Computed values

monoclinic Ti2Ta3C5 in C2/m, monoclinic, +1.5% [010] uniaxial strain | MACE-MPA-0 (machine-learned potential) | E(ε) − E(0): 4.610 meV/atom | uniaxial normal stress (compression negative): 8.958 GPa
SrCuZnGe2 in I-4m2, +1.5% biaxial strain in the (001) plane, other dimensions held | PET-MAD-S 1.6 (machine-learned potential) | E(ε) − E(0): 4.247 meV/atom | mean in-plane stress σ∥ (positive = tensile): 2.321 GPa